Compound	Case	Theory	Remark	Result
Re substituting for W in amorphous W36Si14N50	site-averaged	RPBE on r2SCAN geometries	not checked against measurements; a learned potential made the glass; sites were chosen for an easy hop of the host's atom	solute–vacancy binding energy for an adjacent W vacancy (positive = attraction) -0.47 eV
Pd substituting for W in amorphous W36Si14N50	site-averaged	RPBE on r2SCAN geometries	not checked against measurements; a learned potential made the glass; only 1 site gave a value; sites were chosen for an easy hop of the host's atom	solute–vacancy binding energy for an adjacent W vacancy (positive = attraction) 0.73 eV
P substituting for W in amorphous Ta40W35Si25	site-averaged	RPBE on r2SCAN geometries	not checked against measurements; a learned potential made the glass; only 1 site gave a value; sites were chosen for an easy hop of the host's atom	solute–vacancy binding energy for an adjacent W vacancy (positive = attraction) 0.52 eV; relative activation energy for vacancy hopping vs W (barrier difference less binding) -1.66 eV
Rh substituting for W in amorphous W2N	site-averaged	DFT (r2SCAN)	not checked against measurements; a learned potential made the glass; sites were chosen for an easy hop of the host's atom	solute–vacancy binding energy for an adjacent W vacancy (positive = attraction) 0.02 eV
Hf substituting for W in amorphous WSi2	site-averaged	RPBE on r2SCAN geometries	not checked against measurements; a learned potential made the glass; only 2 sites gave a value; sites were chosen for an easy hop of the host's atom	solute–vacancy binding energy for an adjacent W vacancy (positive = attraction) -0.12 eV
Sb substituting for W in amorphous WSi2	site-averaged	RPBE on r2SCAN geometries	not checked against measurements; a learned potential made the glass; some hops differ from the host atom's; sites were chosen for an easy hop of the host's atom	solute–vacancy binding energy for an adjacent W vacancy (positive = attraction) 0.93 eV; relative activation energy for vacancy hopping vs W (barrier difference less binding) -2.12 eV